Crystal  Symmetry  Case  Theory  Remark  Result
SiClBrI⁺ formation from gaseous SiClBr2I⁺ by neutral loss of Br  -  -  ωB97M-V//ωB97X-D3(BJ)  not checked against measurements  E_diss at 0 K 1.49 eV
boron nitride  No. 216  slip by 1/2[1-10] on the (111) plane, shuffle set  HSE06 on r2SCAN geometries  not checked against measurements  unstable stacking energy, atoms relaxed only perpendicular to the fault plane 7792 mJ/m²
diamond cubic Si  Fd-3m  Au on Si's site next to N on Si's site, charge -1, spin 1/2, about Cs symmetry, nucleus: Si with 4 Si at 2.35 to 2.37 Å, 3.78 Å from the atom with the most spin, mean of 2 alike  DD-PBE0 on HSE06 geometries  the isotropic part lacks core polarization  ²⁹Si a_iso -24.1 MHz; anisotropic HF interaction constant b for ²⁹Si (defined by A∥ = a + 2b) -3.72 MHz
wurtzite-type GaN with boron substituted on 2.08% of the cation sites  -  fully relaxed Ga47BN48 supercell, one special quasi-random structure  HSE  not checked against measurements  unit-cell dimension a 3.172 angstrom; c-axis lattice parameter 5.157 angstrom
HfO2  Pca21  As on O's site, on the 4a site with 3 Hf + 1 O neighbours at a mean 2.21 Å, with the pure elements as reservoirs  rev-vdW-DF2 with HSE06 band edges  not checked against measurements  formation energy (EF = Eg/2) 9.26 eV; stable charge state q at midgap EF 1 e
bare (0001) β-Si3N4  -  Al atom (bonded to 3 C, and to N of the surface) of intact adsorbed AlMe3, adsorbed at an areal density of 0.67/nm²  PBEsol ΔSCF on r2SCAN+rVV10 geometries  its lab check passed, but had no case like this; the surface is metastable, as it has a lower form; its calibration, in a metal, may not carry over; at best metastable, as a reacted form is lower  Al 2p3/2 core-electron binding energy (CEBE) from the adsorbate-free substrate's vacuum level on a scale anchored to one measured line 80.79 eV
isolated Ru adatom at the B step of Ru(0001) (triangular microfacet) whose edge row has Co in every third site  -  -  r2SCAN+rVV10  this method missed its lab check on metal adatoms; the program warned about an electronic state; functionals disagree on its spin; the added element's arrangement is assumed  adsorption energy at the step foot, relative to the free atom (negative = bound) -5.804 eV
α-gallium nitride  -  substitutional antimony impurity at the gallium site (SbGa), q = +2  GGA-PBEsol  -  distance between Sb and its 3 nearest N neighbours 2.00 angstrom; harmonic antimony–nitrogen stretch constant for the 3 closest nitrogen atoms 15.0 eV/Å²; Sb–N distance (4th nearest N atom) 2.01 angstrom; bond-stretching force constant k between Sb and its 4th closest N atom 14.0 eV/Å²
silanol-terminated SiO2(101) in the α-cristobalite structure, αOH = 4.9 OH/nm² (single silanols only)  -  reaction O-HfBr3* + H2S → O-HfBr2(SH)* + HBr (co-reactant's ligand exchange; following O-H* + HfBr4 → O-HfBr3* + HBr; the grafted Hf is bonded to one O and one OH of the surface), lateral cell area of 1.63 nm²  r2SCAN+rVV10  -  Bader charge on the reacting Hf atom in the transition state 2.45 e; Bader charge on the reacting Br atom in the transition state -0.44 e; Bader charge on the reacting S atom in the transition state -0.42 e; Bader charge on the reacting H atom in the transition state 0.26 e
reaction of adsorbed Si3H8 with adsorbed I to form adsorbed SiH3SiH2SiH2 and adsorbed HI on the Si-terminated (10-12) facet of TaSi2  -  -  harmonic transition-state theory on rev-vdW-DF2  this method missed its lab check on barriers; the surface itself rearranges; only an estimate, as no saddle converged  common logarithm of the rate constant of the forward reaction in s⁻¹ per site, at 200 °C and unit coverages 2.7; common logarithm of the rate constant of the forward reaction in s⁻¹ per site, at 300 °C and unit coverages 4.4; common logarithm of the rate constant of the forward reaction in s⁻¹ per site, at 400 °C and unit coverages 5.5
rhodium silicide  No. 62  bound O–vacancy pair, with the vacancy on the Rh site,, O at a site neighboring 3 Si  RPBE on rescaled r2SCAN geometries  not checked against measurements  vacancy trapping energy of interstitial oxygen neglecting zero-point energy (positive when trapping is favorable) 2.79 eV; energy released when the vacancy captures an interstitial O atom (positive if exothermic, with r²SCAN zero-point correction) 2.78 eV
Si0.5Ge0.5(100)-2×1 with one H saturating the dangling bond of each dimer atom  -  etch step (*GeH)(*Si)2SiH + HCl(g) → (*GeH)(*Si)SiHCl + *SiH (HCl breaking the Si-Si back bond), reactant geometry at Si: r(Si–H) = 1.49, r(Si–Si) = 2.35 and 2.36, r(Si–Ge) = 2.46 Å, scissile bond 2.36 Å, A_cell = 1.22 nm²  rev-vdW-DF2//r2SCAN+rVV10  r2SCAN+rVV10 missed its lab check on barriers; a lower path may exist; one random arrangement of the alloy  activation energy Ea with respect to the adsorbed reactant state 1.24 eV; transition-state energy minus the sum of the isolated reactant energies 1.06 eV; reverse activation barrier 1.37 eV; overall forward barrier (maximum energy rise between any two states in reaction order) 1.24 eV
the first transition state in the aqueous cleavage of the Ge-O bond of GeCl2(OH)-OGeH3 (a cluster model of GeO2) by OH⁻  -  3 further explicit waters, etchant at 1 mol/L, associative path; at this point: Ge-O forms and 2 H transfers  B3LYP-D4/C-PCM  -  germanium–oxygen separation along the bond to the leaving group 1.774 angstrom; magnitude of the unstable-mode frequency 712 cm^-1; length of the forming Ge–O bond 2.213 angstrom; attack angle relative to the bond to the leaving group 81 degrees
P-doped amorphous SiO2 (PSG) with eight Si atoms for every P atom (simulation cell Si32P4O74)  -  reaction Si-O + NH3 → Si-NH2 + H-O of one molecule with one Si-O bond, reaction at the bond whose TS lies lowest of those examined  rev-vdW-DF2 on r2SCAN+rVV10 geometries  barely checked against measurements; the glass is a bond-switching model; probably about 0.2 eV too low, to judge by coupled cluster on molecules; a higher saddle may lie on the way  energy barrier relative to the most stable pre-reaction complex at the bond 1.09 eV
ruthenium aluminide  No. 221  bound N–vacancy pair, with the vacancy on the Ru site,, N coordination: 2 Al + 3 Ru, incl. E_f of the Ru vacancy, μ_N from N2(g), μ_Ru from elemental Ru  r2SCAN+rVV10 on rescaled r2SCAN geometries  not checked against measurements  dissolution energy neglecting zero-point vibrations 1.89 eV; heat of solution with the ZPE correction calculated in r2SCAN 1.93 eV
HI adsorbed on the (010) surface of ScSi with mixed Sc/Si termination (lattice parameters c < a < b)  -  -  RPBE//rev-vdW-DF2  the same calculation in rev-vdW-DF2 missed its lab check  surface binding energy of the adsorbate, Eb (negative if bound) -0.23 eV